Pb2Se3Sn (P-3m1), (11-20) facet, 4.3-Å-thick slab / RPBE (remark: doubtful: it includes the strain energy of another functional's geometry) / surface energy 0.04 J/m²
Al2CoPt (P4/mmm), (110) facet, 6.4-Å-thick slab / SevenNet-0 (machine-learned potential) / surface energy 1.51 J/m²
Hf2NiPtSn2 (R3m), (11-20) facet, 6.6-Å-thick slab / PET-OMat-S (machine-learned potential) / surface energy 1.71 J/m²
9R Li (R-3m), (11-20) surface, 4.6 Å film / PET-OMat-S (machine-learned potential) / surface energy 0.47 J/m²